Simulation summary

low-density a-InGaZnO4 model with ρ = 5.53 g·cm⁻³, O atom (bonded to 3 In; 3.33 Å from the defect) at interstitial H (charge +1; as a hydroxyl; nearest metals Ga at 2.3 Å, Ga at 2.3 Å, Zn at 2.5 Å, In at 2.9 Å and In at 3.0 Å) / HSE06 on r²SCAN geometries (remark: such values missed their lab check; a learned potential made the glass; includes a lasting rearrangement of the glass) / quadrupole coupling C_Q of ¹⁷O 4.57 MHz
amorphous In-Ga-Zn oxide (In:Ga:Zn = 1:3:2), O atom (bonded to 2 In, 1 Ga and 1 Zn at 2.02 to 2.31 Å), defect-free, quenched sample 1 / LAK on r²SCAN geometries (remark: such values missed their lab check; a learned potential made the glass) / quadrupole coupling C_Q of ¹⁷O 2.93 MHz